First-principles data

Within DFT-PBEsol, CsTl2NbTe3Se [Cm] (remark: doubtful) is found to have an electron band mass of 1.09 m_0.
Within PET-OMat-S (machine-learned potential), the (110) surface of YNiF5 [C2/c] (10.1 Å film) (remark: not the ground state) is found to have an E_surf of 0.8 J/m2.
The (110) surface of MgScZnIn [F-43m] (21.6 Å film) was studied in hybrid DFT (HSE06), where its theoretical bandgap energy equals 0.0 eV.
The (010) face of intermetallic RuNiCu [Imm2] (5.4 Å slab) was studied in DFT-PBEsol, where its net magnetic moment μ equals 0.5 Bohr magnetons per atom.